Calculated properties

When gaseous Sb4 (name: tetraantimony) is calculated with ωB97X-D3(BJ), the Sb-Sb bond length is 2.733 Å.